DFT results

## orthorhombic ZrTaWMoAl$_{12}$ (Pmm2, orthorhombic)
LAK results
remark: doubtful: it includes the strain energy of another functional's geometry
energy of mixing from Ta2WMoAl12 and Zr2WMoAl12 in the Pmmm structure: -7.290 meV/atom